Simulation summary

We ran r²SCAN on Li5Mg3GeN5 in P1, triclinic and found that its D_calc is 2.91 g cm⁻³, its E_hull (compound itself excluded from the hull) is 35 meV atom⁻¹ and its E_coh per atom is 3.61 eV atom⁻¹. When Co2Si3(01-11) surface in P-3m1, trigonal (no spin) is calculated with r²SCAN, the vacuum work function is 4.6 eV. We ran HSE on tetragonal CuFe2O4 in I41/amd and found that its calculated min. direct gap is 2.51 eV, its D_calc is 5.37 g cm⁻³ and its E_hull (compound itself excluded from the hull) is 77 meV atom⁻¹. In the lab, CuFe2O4 (tetragonal spinel, I41/amd) shows a density of 5.35 g/cm³ (X-ray density). When Ca2NiCoN2 in P42/mnm (double counting: fixed, bands: pbesol, kelvin: 600) is calculated with PBEsol+DMFT at 600 K with a fixed double counting, paramagnetic, the gap in the paramagnetic DMFT spectral function is 0.0 eV, the maximum persistent local magnetic moment along one axis in the paramagnetic state (DMFT) is 1.48 Bohr magnetons and the largest DMFT instantaneous local moment m_inst along the spin quantisation axis is 1.80 Bohr magnetons. When Rh4GeTe3 in Cmcm is calculated with r²SCAN, the B0 is 136 GPa. When MgMoN2 in P63/mmc is calculated with HSE, the calculated band gap Eg is 1.2 eV. When NbCu4 in I-4 is calculated with r²SCAN, the E_form is 0.1 eV atom⁻¹. When CuAl2-type iron hemiboride(312) surface is calculated with r²SCAN, the E_surf is 2.7 J/m2. We ran r²SCAN+rVV10 on MnFeSnSe3 in R3m, rhombohedral (remark: the magnetic order is undecided) and found that its total magnetic moment per atom is 0.0 Bohr magnetons per atom. When Ti5Mn3Co2 in R-3m, rhombohedral is calculated with r²SCAN, the D_calc is 6.74 g cm⁻³, the E_hull (compound itself excluded from the hull) is 23 meV atom⁻¹, the E_coh per atom is 4.49 eV atom⁻¹ and the Fermi-level density of states is 0.29 per eV per atom. When CoPd5Te in P4/mmm, tetragonal is calculated with r²SCAN, the maximum magnetic moment on an individual atom is 2.46 Bohr magnetons, the net magnetization is 0.00 T, the absolute DOS spin polarization at EF is 0.00 % and the energy gain of the FM state over the most stable alternative spin configuration is -12 meV per magnetic atom. When ordered Ta0.25Nb0.75N in P-6m2, hexagonal is calculated with the RPA on the bulk modulus (on r²SCAN's orbitals), the bulk modulus in the random-phase approximation is 340 GPa. We ran r²SCAN on the (011) surface of Mn2Fe5 in P-1 and found that its vacuum work function is 4.6 eV. We ran r²SCAN on Ca2ScS4 in Cmmm, orthorhombic and found that its mean atomic volume is 25 Å³ per atom. We ran r²SCAN on La2Co4Cu5Ag in C2/m (remark: the magnetic order is undecided) and found that its total magnetic moment per atom is 0.5 Bohr magnetons per atom. We ran diffusion Monte Carlo on cohesion (with LDA's fixed nodes, against r²SCAN) on ordered NaBa2I0.25Br0.75O6 in Pm-3m, cubic and found that its cohesive energy correction ΔE_coh from diffusion quantum Monte Carlo is -0.15 eV atom⁻¹. We ran r²SCAN+rVV10 on V3Te2Se in Pbcm and found that its total magnetic moment per atom is 0.0 Bohr magnetons per atom. When FeInIrS5 in P3m1, trigonal is calculated with r²SCAN+rVV10, the total magnetic moment per atom is 0.0 Bohr magnetons per atom. We ran r²SCAN on NiTi7N8(100) surface in Fm-3m, cubic and found that its E_surf is 1.3 J/m2. We ran r²SCAN on Mg2Ge2O4(O2) in C2, monoclinic and found that its ε∞ (r2SCAN) is 3.37. We ran r²SCAN on CuZr2O5 in P2_1, monoclinic and found that its total magnetic moment per atom is 0.0 Bohr magnetons per atom. We ran r²SCAN on BeZnP2 in Cmcm and found that its E_form is -0.3 eV atom⁻¹. When BaNi3Se4 in I-42m, tetragonal is calculated with r²SCAN, the mean atomic volume is 22 Å³ per atom. When La3MnFe2C6(102) surface in Amm2, orthorhombic is calculated with r²SCAN, the E_surf is 1.3 J/m2.